Within r2SCAN, Ni6SrP2 (space group Cmmm, #65) is found to have an electrons per atom (filled shells, Ni 3d) of 8.9, a band centre from the Fermi level (filled shells, Ni 3d) of -2.06 eV, an electrons per atom (filled shells, P 3p) of 4.1 and a band centre from the Fermi level (filled shells, P 3p) of -4.39 eV.

AgNa2PS4 (space group Pmn21, #31) was studied in r2SCAN, where its hole mass (along a) equals 0.83 m_e, its hole mass (along c) equals 1.5 m_e and its hole mass (along b) equals 2.2 m_e.

Within r2SCAN+rVV10, Pb2BiAuTe2S3 (space group Pmmn) is found to have a bulk modulus of 48 GPa.

Na3VO3Se (space group R3c) was studied in r2SCAN, where its mean electron effective mass equals 8.30 m_e.

Within r2SCAN, Rh4NbTi3 (space group Pmma, #51) is found to have a mean Bader basin volume (Ti) of 9.8 Å³, a mean Bader basin volume (Nb) of 13.7 Å³ and a mean Bader basin volume (Rh) of 19.4 Å³.

Within r2SCAN+rVV10, RbHoBr4 (space group C2/c) (remark: 4f levels left out) is found to have an energy above hull of 56 meV/atom and a density of 3.61 g/cm³.

Within r2SCAN+U+rVV10 shifted to the HSE06 gap, K3Na3VCl8 (space group R-3m) is found to have a refractive index at 589 nm (across c) of 1.60 and a refractive index at 589 nm (along c) of 1.61.

RuYLa2Ca (space group P4/mmm, #123) was studied in r2SCAN, where its absorption of a small sphere in water (400 to 700 nm) equals 20 μm²/μm³ and its absorption of a small sphere in water (700 to 1350 nm) equals 6.4 μm²/μm³.

Within r2SCAN, RuTbGe (space group Pnma, #62) is found to have a volume of 18.7 Å³/atom.

Within r2SCAN+rVV10, Na2PaI8 (space group C2/m) is found to have a formation energy of -1.02 eV/atom.

Within r2SCAN, PdCoTi (space group C2/m, #12) is found to have a mean Bader charge (Ti) of 1.42 e, a mean Bader charge (Co) of -0.53 e and a mean Bader charge (Pd) of -0.89 e.

Within r2SCAN+rVV10, Tl2Y2Te3Se (space group P3m1) is found to have a mean electron effective mass of 0.64 m_e.

Within r2SCAN, RhPtSn (space group P63/mmc) is found to have a states at the Fermi level of 0.33 per eV per atom.

Within r2SCAN, CuCaF5 (space group P21/c, #14) is found to have a formation energy of -2.76 eV/atom.

Zr3MoRh2 (space group P-3m1) was studied in r2SCAN, where its formation energy equals -0.60 eV/atom.

francisite-type BiCu3O8Se2Br was studied in r2SCAN+rVV10, where its gap slope with pressure equals 13.0 meV/GPa, its theoretical gap slope with log volume equals -0.88 eV, its theoretical least direct gap slope with log volume equals -1.34 eV, its log moment slope with log volume equals 0.07 and its hydrostatic bulk modulus equals 67.6 GPa.

Within r2SCAN+rVV10 shifted to the HSE06 gap, CH4N4O2 (space group Fdd2, #43) is found to have a refractive index at 589 nm (along a) of 1.84, a refractive index at 589 nm (along b) of 2.01 and a refractive index at 589 nm (along c) of 1.58.

Within r2SCAN, NiCu2 (space group C2/m) is found to have a resistivity times mean free path along worst axis of 13.5 ×10⁻¹⁶ Ω m².

Within HSE06, BaSrGeS4 (space group P21/m) is found to have a theoretical least direct gap of 3.62 eV and a theoretical band gap with spin-orbit coupling of 3.53 eV.

SnIn4Rh5 (space group P4/mmm, #123) was studied in r2SCAN, where its field gradient Vzz (Sn) equals -6.31 ×10²¹ V/m² and its field gradient's asymmetry (Sn) equals 0.00.

LiNdP4N8 (space group Pnma) was studied in r2SCAN (remark: 4f levels left out), where its energy above hull equals 0.0 meV/atom and its density equals 4.08 g/cm³.

Within r2SCAN+U, MnNiFr2F6 (space group R3m, #160) is found to have a nearest neighbours (Ni–F) of 2.01 Å, a nearest neighbours (Mn–F) of 2.12 Å and a nearest neighbours (Fr–F) of 3.05 Å.

Within HSE06, CsMnI3 (space group P63/mmc) is found to have a theoretical band gap of 3.87 eV.

Within r2SCAN, ZnSr (space group Pm-3m, #221) is found to have a states at the Fermi level of 0.66 per eV per atom.